Computed values

1. 3R-MoS2 (space group R3m, no. 160), Co interstitial (Co(i)): HSE06 (remark: a lower state may be missing; less sure for a partly filled d or f shell; this method missed its lab check) transition level above valence band (+1/0) 1.29 eV, transition level below conduction band (+1/0) 0.04 eV
2. AlN (space group F-43m), N vacancy at the intrinsic stacking fault on (111), charge +1, relative to its site in the bulk on the polar fault's lower-energy side: PBEsol on rescaled r2SCAN geometries (VASP) (remark: not checked against measurements; uncertain by about 0.02 eV from the potential step across the fault) site energy (0.3 Å from the fault's middle towards the anion face, in hexagonal stacking) 0.339 eV, site energy (2.2 Å from the fault's middle towards the cation face, in hexagonal stacking) 0.127 eV, site energy (4.7 Å from the fault's middle towards the cation face, in cubic stacking) 0.016 eV
3. aqueous-phase rupture of the Sn–O linkage by HF in a tin-oxo photoresist modeled as the cluster Sn(OH)3-OSn(OH)2CH3, extra explicit waters: 3, etchant: 1 M, path: new group binds to the metal first: ωB97M-V/C-PCM//B3LYP-D4 (remark: this method missed its lab check; includes the metal's uptake of water; the metal may hold too few waters; forms with a further bridge, which can be much lower, were left out) Gibbs energy of the reactant complex relative to the separated reactants (25 °C) -12.0 kJ/mol, Gibbs energy of the first transition state relative to the separated reactants (Sn-F forms, 25 °C) -4.3 kJ/mol, Gibbs energy of the first intermediate relative to the separated reactants (with the bond whole and a new group other than water on the metal, 25 °C) -75.5 kJ/mol, Gibbs energy of the second transition state relative to the separated reactants (H transfer, 25 °C) -33.5 kJ/mol, Gibbs energy of the second intermediate relative to the separated reactants (with the bond whole and a new group other than water on the metal, 25 °C) -84.0 kJ/mol, Gibbs energy of the product complex relative to the separated reactants (25 °C) -41.8 kJ/mol
4. Ga-Zn-O in the amorphous phase (Ga:Zn at. ratio 1:2), Ga atom (with a share of the trapped electrons; neighbours O at 1.88, 1.90 and 1.97 Å; nearest metal Zn at 2.39 Å; 3.44 Å from the defect) at an O vacancy holding one H (charge -1; as H on metal; the missing O was bonded to 2 Ga and 2 Zn; nearest metals Ga at 1.8 Å, Zn at 2.6 Å, Zn at 2.8 Å, Zn at 3.3 Å and Zn at 3.4 Å): HSE06 ΔSCF on r2SCAN geometries (remark: not checked against measurements; a learned potential made the glass; metals trap two of the electrons, and in HSE06 such forms are almost never as stable as charge +1; includes a lasting rearrangement of the glass; without the cell's charged background, about 0.2 eV higher per unit of positive charge) core-level Ga 2p binding-energy shift (relative to its element's mean in the defect-free film) -0.76 eV
5. the aqueous reaction NH2OH + Mo(O)2(OH)(OMo(O)2(OH)) → Mo(O)2(OH)(ONH2) + Mo(O)2(OH)2, undissociated molecules at 1 mol/L in pure water, no explicit solvent: LC-ωPBE-D3(BJ)/SMD//B3LYP-D4 (remark: checked against only a few measurements) Gibbs energy of reaction at 25 °C -22.0 kJ/mol
6. a-SiC:H (42 at.% H, Si40C44H60), reaction Si-C + H2 → Si-H + H-C of one molecule with one Si-C bond, at one 1.94 Å bond picked for a low transition state, with the attacked Si bonded to 3 C and 1 Si, and the leaving C to 1 H and 3 Si at angles of 105°, 111° and 112° to the bond: transition-state theory on r2SCAN+rVV10 (remark: not checked against measurements; the glass is a bond-switching model; other bonds change too; no tunnelling or back reaction) log10 of the prefactor in s⁻¹ (including the zero-point term, 900 °C) 12.5
7. alpha-V2C, relaxed using the r2SCAN functional, a the shortest axis and b the longest: PBEsol product ρλ of resistivity and mean free path (constant mean free path, along a) 15.9 ×10⁻¹⁶ Ω m², product ρλ of resistivity and mean free path (constant mean free path, along b) 24.9 ×10⁻¹⁶ Ω m², product ρλ of resistivity and mean free path (constant mean free path, along c) 16.7 ×10⁻¹⁶ Ω m², product ρλ of resistivity and mean free path (constant mean free path, from the conductivity's mean over directions) 18.4 ×10⁻¹⁶ Ω m²
8. bare (110)-oriented molybdenum surface, C atom (in C4H12NSi; bonded to 3 H and Si; C-Si 1.90 Å) of reacted SiMe3(NMe2) (split into C4H12NSi (on Mo) and CH3 (on Mo)), θ = 0.89 nm⁻²: r2SCAN+rVV10 (remark: other products may be lower) shortest bond length C-H 1.09 Å, longest bond length C-H 1.10 Å, height above the adsorbate-free surface's top heavy atom 3.7 Å